DFT results

NaLiH₄O₂BrI (space group Pm, #6)
functional: r²SCAN+D3(BJ)-ATM
remark: doubtful: the cell and its end members may not have kept one structure
energy of mixing from Li2H4O2BrI and Na2H4O2BrI in the Pmm2 structure: -0.868 meV/atom